Simulation summary

- orthorhombic ClH2HgN [#51], +0.5% uniaxial deformation along [010]: DD-r2SCANH computed band-gap energy 4.99 eV
- NbCuAl [P4/nmm]: HSE computed band-gap energy 0.00 eV
- HfSn3SSe7 [P3m1], +1.2% biaxial strain in the (0001) plane: r2SCAN+D3(BJ) E_strain 3.144 meV atom⁻¹, average in-plane stress (tensile positive) 1.599 GPa
- Nb9Fe2Ru [C2/m], +2% biaxial strain in the (001) plane, other dimensions held: r²SCAN computed band-gap energy 0.00 eV
- tetragonal In2LiNaTe4 [#82]: LDA hole conductivity effective mass (directional harmonic mean) 0.378 m₀
- trigonal AlO3Si [#162]: HSE06+BSE binding energy of the lowest Q = 0 exciton 1.497 eV, first bright exciton energy EX 5.699 eV, n at 589 nm including e–h interaction 1.748
- trigonal Hg3Pb3Se5Te [#156]: GGA-PBEsol computed band-gap energy 0.00 eV
- tetragonal AlCo2IrPt2 [#99]: optB86b-vdW magnetic moment per atom 0.61 Bohr magnetons per atom